First-principles data

Within r2SCAN+D3(BJ)-ATM, orthorhombic Zr<sub>3</sub>PdPt<sub>2</sub>Zn<sub>3</sub>In<sub>3</sub> in Imm2, No. 44 (remark: doubtful: it includes the strain energy of another functional's geometry) is found to have a mixing energy relative to ZrPtZnIn and ZrPdZnIn in the F-43m structure of -1.521 meV atom⁻¹.